First-principles data

clean GaAs(110), reaction Sb (adatom) + As (top layer) → Sb (top layer) + As (adatom) (incorporation of an adatom), 1.35 nm² cell by HSE06-D3(BJ)//r2SCAN+rVV10 (remark: not checked against measurements) → incorporation energy (negative if favourable) 0.38 eV
biaxially strained (−1.5%) clean Si(001)-(2×1), reaction Al (adatom) + Si (top layer) → Al (top layer) + Si (adatom) (incorporation of an adatom), surface cell area 2.29 nm² by r2SCAN+rVV10 (remark: not checked against measurements) → incorporation energy (negative if favourable) 0.03 eV
clean InN(10-10), reaction Mg (adatom) + In (top layer) → Mg (top layer) + In (adatom) (incorporation of an adatom), 1.61 nm² cell by HSE06-D3(BJ)//r2SCAN+rVV10 (remark: not checked against measurements) → incorporation energy (negative if favourable) -1.38 eV
clean Si(001)-(2×1) capped with a single atomic layer of Ge, reaction Al (adatom) + Ge (top layer) → Al (top layer) + Ge (adatom) (incorporation of an adatom), surface cell area 2.36 nm² by rev-vdW-DF2//r2SCAN+rVV10 (remark: not checked against measurements; includes a rearrangement of the surface) → incorporation energy (negative if favourable) 0.01 eV
adsorbate-free Ge(001)-(2×1), reaction In (adatom) + Ge (top layer) → In (top layer) + Ge (adatom) (incorporation of an adatom), surface cell area 2.56 nm² by HSE06-D3(BJ)//r2SCAN+rVV10 (remark: not checked against measurements) → incorporation energy (negative if favourable) 0.29 eV
clean AlAs(110) surface, reaction In (adatom) + Al (top layer) → In (top layer) + Al (adatom) (incorporation of an adatom), surface cell area 1.36 nm² by r2SCAN+rVV10 (remark: not checked against measurements) → incorporation energy (negative if favourable) 1.00 eV
adsorbate-free Si(001)-(2×1), reaction Pb (adatom) + Si (top layer) → Pb (top layer) + Si (adatom) (incorporation of an adatom), surface cell area 2.36 nm² by HSE06-D3(BJ)//r2SCAN+rVV10 (remark: not checked against measurements) → incorporation energy (negative if favourable) 0.33 eV
clean GaN(10-10), reaction Si (adatom) + Ga (top layer) → Si (top layer) + Ga (adatom) (incorporation of an adatom), 1.32 nm² cell by r2SCAN+rVV10 (remark: not checked against measurements) → incorporation energy (negative if favourable) -1.49 eV
clean GaN(10-10) surface, reaction Mg (adatom) + Ga (top layer) → Mg (top layer) + Ga (adatom) (incorporation of an adatom), surface cell area 1.32 nm² by r2SCAN+rVV10 (remark: not checked against measurements) → incorporation energy (negative if favourable) -0.97 eV
clean Si(001)-2×1, with its top layer of Sb, reaction In (adatom) + Sb (top layer) → In (top layer) + Sb (adatom) (incorporation of an adatom), 2.36 nm² surface cell by HSE06-D3(BJ)//r2SCAN+rVV10 (remark: not checked against measurements; includes a rearrangement of the surface) → incorporation energy (negative if favourable) 0.72 eV
adsorbate-free Si(001)-(2×1), reaction Bi (adatom) + Si (top layer) → Bi (top layer) + Si (adatom) (incorporation of an adatom), surface cell area 2.36 nm² by r2SCAN+rVV10 (remark: not checked against measurements) → incorporation energy (negative if favourable) -0.15 eV
clean GaN(11-20) surface, reaction Ge (adatom) + Ga (top layer) → Ge (top layer) + Ga (adatom) (incorporation of an adatom), surface cell area 1.14 nm² by RPBE//r2SCAN+rVV10 (remark: not checked against measurements) → incorporation energy (negative if favourable) -0.52 eV
clean Si(001)-2×1, with its top layer of Ge, reaction Ga (adatom) + Ge (top layer) → Ga (top layer) + Ge (adatom) (incorporation of an adatom), 2.36 nm² cell by RPBE//r2SCAN+rVV10 (remark: not checked against measurements) → incorporation energy (negative if favourable) 0.11 eV
clean InN(10-10) surface, reaction Ge (adatom) + In (top layer) → Ge (top layer) + In (adatom) (incorporation of an adatom), surface cell area 1.61 nm² by RPBE//r2SCAN+rVV10 (remark: not checked against measurements; includes a rearrangement of the surface) → incorporation energy (negative if favourable) -1.12 eV
clean Si(001)-2×1, with its top layer of Ge, reaction Bi (adatom) + Ge (top layer) → Bi (top layer) + Ge (adatom) (incorporation of an adatom), 2.36 nm² surface cell by rev-vdW-DF2//r2SCAN+rVV10 (remark: not checked against measurements) → incorporation energy (negative if favourable) -0.29 eV
biaxially strained (−1.5%) clean Si(001)-(2×1), reaction P (adatom) + Si (top layer) → P (top layer) + Si (adatom) (incorporation of an adatom), surface cell area 2.29 nm² by RPBE//r2SCAN+rVV10 (remark: not checked against measurements) → incorporation energy (negative if favourable) -0.39 eV
clean AlN(10-10) surface, reaction Zn (adatom) + Al (top layer) → Zn (top layer) + Al (adatom) (incorporation of an adatom), surface cell area 1.23 nm² by rev-vdW-DF2//r2SCAN+rVV10 (remark: not checked against measurements) → incorporation energy (negative if favourable) 1.56 eV
biaxially strained (−1.5%) clean Si(001)-(2×1), reaction Ga (adatom) + Si (top layer) → Ga (top layer) + Si (adatom) (incorporation of an adatom), surface cell area 2.29 nm² by r2SCAN+rVV10 (remark: not checked against measurements) → incorporation energy (negative if favourable) 0.11 eV
clean AlN(11-20) surface, reaction Be (adatom) + Al (top layer) → Be (top layer) + Al (adatom) (incorporation of an adatom), surface cell area 1.07 nm² by HSE06-D3(BJ)//r2SCAN+rVV10 (remark: not checked against measurements) → incorporation energy (negative if favourable) -0.56 eV
clean Si(001)-(2×1) capped with a single atomic layer of As, reaction Sb (adatom) + As (top layer) → Sb (top layer) + As (adatom) (incorporation of an adatom), surface cell area 2.36 nm² by r2SCAN+rVV10 (remark: not checked against measurements) → incorporation energy (negative if favourable) 0.37 eV
biaxially strained (+3.0%) clean Si(001)-(2×1), reaction C (adatom) + Si (top layer) → C (top layer) + Si (adatom) (incorporation of an adatom), surface cell area 2.51 nm² by HSE06-D3(BJ)//r2SCAN+rVV10 (remark: not checked against measurements) → incorporation energy (negative if favourable) -0.56 eV
clean InN(11-20) surface, reaction Sc (adatom) + In (top layer) → Sc (top layer) + In (adatom) (incorporation of an adatom), surface cell area 1.40 nm² by HSE06-D3(BJ)//r2SCAN+rVV10 (remark: not checked against measurements) → incorporation energy (negative if favourable) -3.63 eV
clean AlN(11-20), reaction In (adatom) + Al (top layer) → In (top layer) + Al (adatom) (incorporation of an adatom), 1.07 nm² cell by rev-vdW-DF2//r2SCAN+rVV10 (remark: not checked against measurements) → incorporation energy (negative if favourable) 2.66 eV
clean Ge(001)-2×1, reaction S (adatom) + Ge (top layer) → S (top layer) + Ge (adatom) (incorporation of an adatom), 2.56 nm² cell by HSE06-D3(BJ)//r2SCAN+rVV10 (remark: not checked against measurements) → incorporation energy (negative if favourable) 0.12 eV